Computed values

## NbSi2 (space group P6222), Al migration by the vacancy mechanism, on Si's site, paired with a vacancy of Si
r2SCAN meta-GGA results
QTAIM charge of Al in the ground-state configuration: 1.24 e
magnetic moment of the aluminum atom in the minimum-energy configuration: 0 μB
ground-state relaxation volume: 1.8 Å³
shortest Al-Si distance in the lowest-energy state: 2.52 Å
shortest Al-Nb distance in the lowest-energy state: 2.69 Å

## reaction H2* → 2 H* on Co/Si-terminated CoSi(100) precovered with 13.7 Si per nm², 1.17 nm² cell
optB88-vdW//rev-vdW-DF2 results
remark: the same calculation in rev-vdW-DF2 missed its lab check on clean surfaces' barriers; it binds differently on the clean surface
ΔETS relative to the clean surface (gas-phase reference for both): 0.75 eV

## 4H-carborundum (space group P63mc, hexagonal), F_C-Ge_Si pair, 4H polytype, charge -1, C1 symmetry, atom: the defect's F, with 1 Si as neighbours
HSE06 at r²SCAN's lattice results
ωE (stiffest axis, all other atoms clamped): 596 1/cm

## CH3CH(CH3)OH* dissociating to CH3CH(CH2)OH* + H* on Ru(0001) at 1.9 chd/nm², 1.59 nm² cell, chd: 1,3-cyclohexadiene
optB88-vdW//rev-vdW-DF2 results
remark: the same calculation in rev-vdW-DF2 missed its lab check on clean surfaces' barriers; the clean surface's cell may differ in width
ΔETS relative to the clean surface (gas-phase reference for both): 0.21 eV

## wurtzite AlN with Zn on 16.7% of the cation sites and Hf on 16.7% of the cation sites, (0001) film at +3% biaxial strain, one quasi-random Al32Zn8Hf8N48 cell, uniform polarization reversal through the layered hexagonal structure
DFT-LDA results
remark: the same calculation in r2SCAN+rVV10 missed its lab check; real films switch at far lower fields
forward intrinsic coercive field (maximum-slope estimate from the switching path): 13.9 MV/cm
theoretical intrinsic coercivity from the steepest slope of the polarization-reversal path, backward: 13.4 MV/cm

## diffusion of the pair of substitutional S and a vacancy on Si sites along the coincidence interface of tetragonal MoSi2(110) with bcc Ta(110), matched at 3:7 surface cells, rotated by 24.7°, Ta strained by 1.4% and -3.1%
DFT (PBEsol) results
remark: the same calculation in r2SCAN missed its lab check; an idealized interface
diffusion barrier along [-111]: 1.85 eV
migration barrier in the plane, perpendicular to [-111]: 1.85 eV
excess migration barrier over bulk for the easiest direction: 0.72 eV
migration barrier in the easiest direction minus the bulk's, plus the segregation energy: -0.57 eV

## α-cristobalite SiO2(101) surface with 4.9 single silanol groups per nm², band of the C-C stretch of CH bonded to two C and Hf (the higher in wavenumber of 2 such; 2 modes per cell) at the reacting site before the step O-Hf(C5H5)(NMe2)(OH)* + H2O → O-Hf(C5H5)(OH)2* + HNMe2 (earlier: HfCp(NMe2)3 binds at O-H and loses NMe2 as HNMe2, then H2O replaces the grafted group's NMe2 with OH, releasing HNMe2), 1.6 nm² cell
rev-vdW-DF2 results
remark: not checked against measurements
infrared band strength per cell for out-of-plane polarisation: 0.0 km/mol

## clean Al(111), ordered monolayer of the thiol C6HF5S (R-SH → RS* + ½ H2, R = pentafluorophenyl), 4.15 molecules per nm², 2 per cell
r²SCAN+rVV10 on rev-vdW-DF2 geometries results
remark: not checked against measurements; a thicker slab binds a little more weakly
reaction energy per molecule relative to the uncoated surface and gas-phase molecules (negative = favorable): -1.38 eV

## AuAl2 (space group Fm-3m), Be migration by the vacancy mechanism, on Al's site, paired with a vacancy of Al
PBEsol on r²SCAN geometries results
remark: the same calculation in r2SCAN missed its lab check
extrinsic diffusion activation energy (fixed vacancy concentration): 1.11 eV

## α-Al2O3 (space group R-3c), La on Al's site next to Zr on Al's site, charge -1, spin 1, about C1 symmetry, nucleus: Zr with 6 O at 2.08 to 2.24 Å, part of the defect and with the most spin
r²SCAN on HSE06 geometries results
remark: hardly checked against measurements for such a metal; much of the isotropic part may be the PAW potential's error; the isotropic part is numerically unsure by about 3 MHz; the orbital term is left out, and may be large; the isotropic part lacks core polarization; in a test radical the isotropic part was over 25% off the all-electron value
isotropic component of the ⁹¹Zr hyperfine tensor: 43.2 MHz

## amorphous indium-zinc oxide (5:1 In:Zn), In atom (bonded to 6 O; 3.75 Å from the defect) at an O vacancy holding one H (charge -1; as H on metal; the missing O was bonded to 3 In; nearest metals In at 1.7 Å, In at 1.9 Å, In at 2.3 Å, Zn at 3.0 Å and In at 3.8 Å)
LAK on r²SCAN geometries results
remark: such values missed their lab check, which had only other elements; a learned potential made the glass; it may ionize in a larger cell; metals trap two of the electrons, and in HSE06 such forms are almost never as stable as charge +1
indium-115 quadrupolar coupling C_Q: 196 MHz

## the transition state of the gas-phase protolysis BBr3 + (CH3)2NNH2 → BBr2NHN(CH3)2 + HBr, singlet path
ωB97X-D3(BJ) results
bond-breaking B···Br distance: 2.94 Å
B-Br Mayer bond order (breaking bond): 0.28
bond-breaking H···N distance: 1.16 Å
H-N Mayer bond order (breaking bond): 0.56
forming B–N bond length: 1.52 Å
MBO(B···N) for the bond being formed: 1.03

## Al on Se's site in free-standing monolayer InSe
r²SCAN+rVV10 results
remark: such values missed their lab check
acceptor ionization energy (0/-): 1.40 eV
acceptor level (0/-) below Ec: 0.67 eV
CTL (0/-1) w.r.t. vacuum: -4.87 eV

## Ti(CH3)Cl3/C54-TiSi2(111) (Si termination, N(CH3)2 precoverage 3.7 nm⁻²), 1.36 nm² cell
rev-vdW-DF2 results
remark: this method missed its lab check on clean surfaces
E_ads (negative if bound): -0.55 eV

## otherwise hydrogen-terminated Ge(110) surface, reaction Si(SiH3)4(g) → Si(SiH3)3* + SiH3* (dissociative adsorption) at two bonded surface atoms (bare Ge and bare Ge), 1.36 nm² cell
r²SCAN+rVV10 results
d(Si–Ge) in the product (shorter of the two new bonds): 2.39 Å
final-state Si–Ge bond length (longer of the two bonds formed): 2.45 Å

## MgZnSe2 (space group P-4m2), Cu on Zn's site, an ordered alloy
HSE06 hybrid DFT results
remark: this method missed its lab check
lower end of the stable charge-state range: -1 e

## O vacancy with added H near the Al2O3/GaN(0001) interface, 1.1 Å into the amorphous Al2O3 from interface 1, the Ga face, (0001), of GaN against Al2O3
HSE06 hybrid DFT results
remark: one site in one model; one charge is only metastable; includes a wider rearrangement of the stack; its depth differs with its charge; this method missed its lab check
(+1/-1) charge transition level above the VBM of GaN: 3.36 eV

## hafnium(IV) oxide (space group Pca21, orthorhombic), Ti_Hf-Zr_Hf pair, charge +1, spin 1/2, about C1 symmetry, nucleus: Hf with 7 O at 2.02 to 2.22 Å, 3.16 Å from the atom with the most spin
PBEsol on HSE06 geometries results
remark: hardly checked against measurements for such a metal; a lower, rearranged state exists; the electron may be partly the host's own; the isotropic part lacks core polarization
¹⁷⁷Hf isotropic hyperfine parameter a_iso: -3.92 MHz
¹⁷⁷Hf anisotropic hyperfine parameter b (A∥ = a + 2b): 0.26 MHz

## gallium monophosphide, Ar_i migration, path: the lowest for long-range travel, charge 0
DFT (PBEsol) results
remark: not checked against measurements
diffusion energy barrier: 0.81 eV
migration volume (positive if pressure raises the barrier): 2.7 Å³
strain derivative of the migration barrier for biaxial strain in the (001) plane (tensile positive), minimum over orientations: -16 meV/%
strain derivative of the migration barrier for biaxial strain in the (001) plane (tensile positive), maximum over orientations: -15 meV/%
minimum strain derivative of the migration barrier over orientations, uniaxial stress along [110] (tensile strain positive): -57 meV/%
largest (most positive) strain coefficient of the migration energy among orientations, under uniaxial tension along [110]: 43 meV/%

## amorphous form of Ga2O3, O atom (bonded to 3 Ga; 3.92 Å from the defect) at interstitial H (charge -1; as a hydroxyl; nearest metals Ga at 2.3 Å, Ga at 2.5 Å, Ga at 2.7 Å, Ga at 2.8 Å and Ga at 3.0 Å)
LAK on r²SCAN geometries results
remark: such values missed their lab check; a learned potential made the glass; metals trap two of the electrons; includes a lasting rearrangement of the glass
oxygen-17 quadrupolar coupling C_Q: 3.86 MHz

## zinc monoxide, Ni_Zn defect, net spin 3 μB at charge +1 and 2 μB at charge 0
r2SCAN meta-GGA results
remark: the carrier changes its orbital on the way; from an extrapolated curve; such barriers missed their lab check, and real ones can be far lower
classical electron-capture energy barrier from the crossing of the configuration-coordinate curves, initial charge +1: 0.00 eV

## electron-impact cracking of ZrCl3(OAc) gas to ZrCl2(OAc)⁺ + Cl + 2e⁻
CCSD(T)//ωB97X-D3(BJ) results
remark: not checked against measurements
reaction threshold energy from thermochemistry at 0 K: 11.49 eV

## a-InGaZnO4 terminated by OH at an areal density of 6.9 nm⁻², band of the skeletal bend at O bonded to Al, C and Ga (mixed with the Al-O stretch of O bonded to Al, C and Ga; one mode per cell) at the reacting site before the step O-AlMe(OiPr)* + H2O → O-Al(OH)(OiPr)* + CH4 (earlier: AlMe2(OiPr) monomer binds at O-H and loses Me as CH4), 1.2 nm² cell
r²SCAN+rVV10 results
remark: such values missed their lab check in r2SCAN+rVV10; one small patch, and a learned potential made the glass
band position (harmonic approximation): 641 1/cm
harmonic wavenumber ν̃ of the deuterated analogue (D instead of H): 594 1/cm

## hafnium zirconate (space group Pc, monoclinic), W_Hf-V_O pair, an ordered alloy, in its lowest form at each charge
HSE06 hybrid DFT results
remark: the supercell may bias an open shell's anisotropy; not checked against measurements
CTL (+4/+3) referenced to the valence band edge, cell volume changed hydrostatically by -1.5%: 2.938 eV
CTL (+4/+3) referenced to the valence band edge, cell volume changed hydrostatically by +1.5%: 3.044 eV
thermodynamic transition level ε(+4/+3) relative to the valence band maximum under -2% biaxial strain in the (001) plane: 2.835 eV
defect level E(+4/+3) − Ev, uniaxially stressed along [100] to -1% strain: 2.953 eV
defect level E(+4/+3) − Ev, uniaxially stressed along [100] to +1% strain: 3.024 eV